Computed values

Compound, Case, Functional, Remark, Lowest-energy charge state with the Fermi level at the GaN valence band edge [e], Equilibrium charge state with EF at the conduction band edge of GaN [e]
O vacancy near the interface of SiO2 on the polar faces of GaN, "depth 1.4 Å in a-SiO2 from interface 2 with the N face (000-1) of GaN, site with 2 Si neighbours", HSE06, one site in one model; shallow levels aren't counted; includes a wider rearrangement of the stack, 2, 0.00